Calculated properties

We ran r²SCAN+U on WVMg2O6 (P1) and found that its electron density of states mass is 1.7 m_e, its effective density of conduction states at 300 K is 5.4e+19 per cm³, its distance to the next conduction band of its spin is 0.48 eV, its distance to the conduction bottom of the other spin is 0.82 eV, its hole mass is 2.8 m_e and its hole density of states mass is 2.9 m_e.
When Fe3LaBa2O8 (P4/mmm) is calculated with r²SCAN+U, the electron density of states mass is 2.4 m_e, the effective density of conduction states at 300 K is 9.2e+19 per cm³, the distance to the next conduction band of its spin is 0.38 eV, the hole mass is 0.72 m_e, the hole density of states mass is 2.3 m_e and the effective density of valence states at 300 K is 8.7e+19 per cm³.
When Nb2K4O7 (C2/m) is calculated with DFT (r2SCAN), the electron density of states mass is 0.64 m_e, the effective density of conduction states at 300 K is 1.3e+19 per cm³, the distance to the next conduction band is 0.43 eV, the hole mass is 5.4 m_e, the hole density of states mass is 4.3 m_e and the effective density of valence states at 300 K is 2.2e+20 per cm³.
We ran r²SCAN+rVV10 on C19H17NO3 (P-1) and found that its electron density of states mass is 13 m_e, its effective density of conduction states at 300 K is 1.2e+21 per cm³, its distance to the next conduction band is 0.04 eV, its hole mass is 8.0 m_e, its hole density of states mass is 5.7 m_e and its effective density of valence states at 300 K is 3.4e+20 per cm³.
We ran DFT (r2SCAN) on U5Rb4O16Cl2 (P21/c) and found that its electron density of states mass is 25 m_e, its effective density of conduction states at 300 K is 3.2e+21 per cm³, its distance to the next conduction band is 0.00 eV, its hole mass is 7.3 m_e, its hole density of states mass is 6.2 m_e and its effective density of valence states at 300 K is 3.9e+20 per cm³.
We ran DFT (r2SCAN) on CuS2O4P2F12 (Fdd2) and found that its electron density of states mass is 21 m_e, its effective density of conduction states at 300 K is 2.4e+21 per cm³, its distance to the next conduction band of its spin is 0.00 eV, its distance to the conduction bottom of the other spin is 1.45 eV, its hole mass is 25 m_e and its hole density of states mass is 7.5 m_e.
When SmBrClF (R3m) is calculated with r²SCAN+rVV10, the electron density of states mass is 1.1 m_e, the effective density of conduction states at 300 K is 2.8e+19 per cm³, the distance to the next conduction band is 1.08 eV, the hole mass is 1.9 m_e, the hole density of states mass is 3.1 m_e and the effective density of valence states at 300 K is 1.3e+20 per cm³.
We ran r²SCAN+rVV10 on RhRb2Se2 (Immm) and found that its electron density of states mass is 2.5 m_e, its effective density of conduction states at 300 K is 1e+20 per cm³, its distance to the next conduction band of its spin is 0.11 eV, its hole mass is 2.7 m_e, its hole density of states mass is 6.6 m_e and its effective density of valence states at 300 K is 4.2e+20 per cm³.
When Rb3AsO3S (P21/m) is calculated with DFT (r2SCAN), the electron density of states mass is 0.44 m_e, the effective density of conduction states at 300 K is 7.3e+18 per cm³, the distance to the next conduction band is 1.07 eV, the hole mass is 14 m_e, the hole density of states mass is 14 m_e and the effective density of valence states at 300 K is 1.3e+21 per cm³.
We ran r²SCAN+U on CsCdUI6 (P312) and found that its electron density of states mass is 0.63 m_e, its effective density of conduction states at 300 K is 1.3e+19 per cm³, its distance to the next conduction band of its spin is 0.97 eV, its distance to the conduction bottom of the other spin is 0.11 eV, its hole density of states mass is 22 m_e and its effective density of valence states at 300 K is 2.5e+21 per cm³.
When UCdNa2S4 (P2/m) is calculated with DFT (r2SCAN), the electron density of states mass is 4.1 m_e, the effective density of conduction states at 300 K is 2e+20 per cm³, the distance to the next conduction band of its spin is 0.12 eV, the distance to the conduction bottom of the other spin is 0.81 eV, the hole mass is 2.4 m_e and the hole density of states mass is 5.1 m_e.
We ran r²SCAN+U on CsCrW2O8 (P-3m1) and found that its electron density of states mass is 4.6 m_e, its effective density of conduction states at 300 K is 2.4e+20 per cm³, its distance to the next conduction band of its spin is 0.00 eV, its hole mass is 4.9 m_e, its hole density of states mass is 9.3 m_e and its effective density of valence states at 300 K is 7.1e+20 per cm³.
We ran r²SCAN+U on FeMn4O8 (C2/m) and found that its electron density of states mass is 2.2 m_e, its effective density of conduction states at 300 K is 8.4e+19 per cm³, its distance to the next conduction band of its spin is 0.25 eV, its distance to the conduction bottom of the other spin is 0.92 eV, its hole mass is 1.1 m_e and its hole density of states mass is 0.89 m_e.
We ran r²SCAN+rVV10 on C6H20N4Si (P-1) and found that its electron density of states mass is 0.79 m_e, its effective density of conduction states at 300 K is 1.8e+19 per cm³, its distance to the next conduction band is 1.00 eV, its hole mass is 3.3 m_e, its hole density of states mass is 5.3 m_e and its effective density of valence states at 300 K is 3e+20 per cm³.
When Zn2Ag2F7 (P-1) is calculated with DFT (r2SCAN), the electron density of states mass is 6.6 m_e, the effective density of conduction states at 300 K is 4.3e+20 per cm³, the distance to the next conduction band of its spin is 2.65 eV, the distance to the conduction bottom of the other spin is 2.24 eV, the hole mass is 4.5 m_e and the hole density of states mass is 4.5 m_e.
We ran r²SCAN+rVV10 on KGe3AsP2 (Pmc21) and found that its electron density of states mass is 0.50 m_e, its effective density of conduction states at 300 K is 8.7e+18 per cm³, its distance to the next conduction band is 0.67 eV, its hole mass is 0.79 m_e, its hole density of states mass is 1.4 m_e and its effective density of valence states at 300 K is 4.2e+19 per cm³.
When Sn2SrSe3 (Pmc21) is calculated with r²SCAN+rVV10, the electron density of states mass is 0.22 m_e, the effective density of conduction states at 300 K is 2.6e+18 per cm³, the distance to the next conduction band is 0.84 eV, the hole mass is 0.37 m_e, the hole density of states mass is 0.59 m_e and the effective density of valence states at 300 K is 1.1e+19 per cm³.
When Rb2CdP2S6 (P21/c) is calculated with r²SCAN+rVV10, the electron density of states mass is 1.4 m_e, the effective density of conduction states at 300 K is 4.1e+19 per cm³, the distance to the next conduction band is 0.02 eV, the hole mass is 2.4 m_e, the hole density of states mass is 4.0 m_e and the effective density of valence states at 300 K is 2e+20 per cm³.
We ran r²SCAN+rVV10 on C4H4N6 (Fdd2) and found that its electron density of states mass is 8.3 m_e, its effective density of conduction states at 300 K is 6e+20 per cm³, its distance to the next conduction band is 0.00 eV, its hole mass is 6.8 m_e, its hole density of states mass is 10 m_e and its effective density of valence states at 300 K is 7.9e+20 per cm³.
We ran DFT (r2SCAN) on PtSrGeO6 (P-31c) and found that its electron density of states mass is 23 m_e, its effective density of conduction states at 300 K is 2.7e+21 per cm³, its distance to the next conduction band of its spin is 0.00 eV, its hole mass is 1.6 m_e, its hole density of states mass is 3.7 m_e and its effective density of valence states at 300 K is 1.8e+20 per cm³.
When TcAgO4Br (C2/m) is calculated with DFT (r2SCAN), the electron density of states mass is 4.7 m_e, the effective density of conduction states at 300 K is 2.6e+20 per cm³, the distance to the next conduction band is 1.61 eV, the hole mass is 2.3 m_e, the hole density of states mass is 4.2 m_e and the effective density of valence states at 300 K is 2.1e+20 per cm³.
We ran r²SCAN+rVV10 on C7H5ClN4O (P21/c) and found that its electron density of states mass is 6.8 m_e, its effective density of conduction states at 300 K is 4.5e+20 per cm³, its distance to the next conduction band is 0.00 eV, its hole mass is 15 m_e, its hole density of states mass is 11 m_e and its effective density of valence states at 300 K is 9e+20 per cm³.
We ran DFT (r2SCAN) on MnLa4OS6 (P63mc) and found that its electron density of states mass is 4.2 m_e, its effective density of conduction states at 300 K is 2.2e+20 per cm³, its distance to the next conduction band of its spin is 0.00 eV, its hole mass is 1.7 m_e, its hole density of states mass is 2.9 m_e and its effective density of valence states at 300 K is 1.3e+20 per cm³.
When RbSb2 (C2/m) is calculated with r²SCAN+rVV10, the electron density of states mass is 0.59 m_e, the effective density of conduction states at 300 K is 1.1e+19 per cm³, the distance to the next conduction band is 0.57 eV, the hole mass is 0.67 m_e, the hole density of states mass is 0.79 m_e and the effective density of valence states at 300 K is 1.8e+19 per cm³.
When TaCeSr2O6 (P21/c) is calculated with r²SCAN+U, the electron density of states mass is 0.62 m_e, the effective density of conduction states at 300 K is 1.2e+19 per cm³, the distance to the next conduction band of its spin is 0.11 eV, the distance to the conduction bottom of the other spin is 0.09 eV, the hole density of states mass is 31 m_e and the effective density of valence states at 300 K is 4.4e+21 per cm³.
When Ba3IrC3N3 (P63/m) is calculated with DFT (r2SCAN), the electron density of states mass is 0.70 m_e, the effective density of conduction states at 300 K is 1.5e+19 per cm³, the distance to the next conduction band is 0.58 eV, the hole mass is 1.7 m_e, the hole density of states mass is 4.9 m_e and the effective density of valence states at 300 K is 2.8e+20 per cm³.
We ran DFT (r2SCAN) on Li7P3S11 (P-1) and found that its electron density of states mass is 1.8 m_e, its effective density of conduction states at 300 K is 6.2e+19 per cm³, its distance to the next conduction band is 0.02 eV, its hole mass is 6.5 m_e, its hole density of states mass is 9.0 m_e and its effective density of valence states at 300 K is 6.8e+20 per cm³.
We ran r²SCAN+rVV10 on AlInCdTeSe3 (P1) and found that its electron density of states mass is 0.18 m_e, its effective density of conduction states at 300 K is 2e+18 per cm³, its distance to the next conduction band is 0.92 eV, its hole mass is 0.52 m_e, its hole density of states mass is 0.92 m_e and its effective density of valence states at 300 K is 2.2e+19 per cm³.
When Ga2MgTeO6 (C2/c) is calculated with DFT (r2SCAN), the electron density of states mass is 1.6 m_e, the effective density of conduction states at 300 K is 5.3e+19 per cm³, the distance to the next conduction band is 1.07 eV, the hole mass is 4.2 m_e, the hole density of states mass is 9.4 m_e and the effective density of valence states at 300 K is 7.3e+20 per cm³.
We ran DFT (r2SCAN) on ZrCaO3 (Cmcm) and found that its electron density of states mass is 0.83 m_e, its effective density of conduction states at 300 K is 1.9e+19 per cm³, its distance to the next conduction band is 0.23 eV, its hole mass is 1.9 m_e, its hole density of states mass is 4.1 m_e and its effective density of valence states at 300 K is 2.1e+20 per cm³.
When Ga2ZnTe2S2 (P1) is calculated with r²SCAN+rVV10, the electron density of states mass is 0.30 m_e, the effective density of conduction states at 300 K is 4e+18 per cm³, the distance to the next conduction band is 0.40 eV, the hole mass is 0.60 m_e, the hole density of states mass is 1.9 m_e and the effective density of valence states at 300 K is 6.8e+19 per cm³.
When V2O3F (Amm2) is calculated with r²SCAN+U, the electron density of states mass is 5.3 m_e, the effective density of conduction states at 300 K is 3e+20 per cm³, the distance to the next conduction band of its spin is 0.03 eV, the distance to the conduction bottom of the other spin is 1.20 eV, the hole mass is 2.8 m_e and the hole density of states mass is 1.7 m_e.